## Sn (P63/mmc), (0001) surface, 23.0 Å film, hydrogen-capped
PBE results
surface energy relative to the bulk and H2 molecules: 0.373 J/m²